Computed values

- hexagonal Mn3 Sn1 (P6₃/mmc), P = 4 GPa: HSE12s calculated band gap 0.00 eV
- tetragonal Br1 Cl5 K2 V1 (I4mm): DFT (PBEsol) magnetic moment 0.11 μB/atom
- rhombohedral Co1 Mo1 Ti3 V3 (R3): r2SCAN meta-GGA calculated band gap 0.00 eV
- CdI2-type SiS₂, P = 4 GPa: DFT-LDA electron effective mass 0.32 m_e
- tetragonal Mo2 Nb1 Ta3 (I4/mmm), ordered I4/mmm structure with 67% unlike-atom pairs: rSCAN (remark: doubtful: it includes the strain energy of another functional's geometry) energy relative to the P4/mmm order 11.75 meV/atom
- rhombohedral Li1 N1 O3 (R3̄c), +0.5% [11̄00] uniaxial strain: HSE06@PBE calculated smallest direct gap 5.582 eV
- tetragonal Ag4 Ga1 Mg5 (P4/mmm): SCAN+rVV10 (remark: doubtful: it relaxed to a cell whose proportions differ from the given one's by over 8%) volume 17.5 Å³/atom
- orthorhombic Hf1 Mo1 V4 (Cmmm), at the lattice parameters of TiV₄Mo: PET-OMat-S (machine-learned potential) bulk modulus 200 GPa
- tetragonal Cr1 Fe4 Ti6 W1 (I4/mmm): PET-OMat-S (machine-learned potential) (remark: without LO-TO splitting) highest zone-center phonon 353 cm-1
- rhombohedral Cd1 Pb4 S2 Se3 (R3m): PET-OMat-S (machine-learned potential) shear modulus (Hill average) 16.82 GPa, Young's modulus (Hill average) 45.34 GPa, elastic constant C11 66.14 GPa, elastic constant C12 41.65 GPa, elastic constant C13 39.34 GPa, elastic constant C33 73.05 GPa
- tetragonal Al4 Au1 Cu1 Sc6 (I4/mmm): r2SCAN meta-GGA bulk modulus 88 GPa
- orthorhombic Al2 Nb1 W5 (Cmmm): PET-MAD-S 1.6 (machine-learned potential) shear modulus (Hill average) 80.19 GPa, Young's modulus (Hill average) 214.2 GPa, Poisson's ratio (Hill average) 0.335, longitudinal speed of sound in a polycrystal 4.803 km/s, transverse speed of sound in a polycrystal 2.390 km/s, elastic Debye temperature 318.4 K
- S (P3221), +1.5% biaxial strain in the (11-20) plane: HSE06+D3 strain normal to the (11-20) plane -0.756 %
- monoclinic C₂H₆Se₆ (P2₁/c): HSE06+D3(BJ) calculated band gap 0.95 eV
- TiNiCu2 (P4/nmm): HSE06 hybrid DFT lowest optical phonon at the zone centre (negative if imaginary) 90.42 cm⁻¹
- orthorhombic Al4 Co2 Ta1 Ti1 (Pmm2), biaxially strained by +1.5% in the (010) plane: DFT (PBEsol) volume 14.2 Å³/atom